| formula | space group | theory | resistivity times mean free path along worst axis [×10⁻¹⁶ Ω m²] | spin polarisation of current [%] |
|---|---|---|---|---|
| FeAlB | Pmma | r²SCAN | 30.1 | 10 |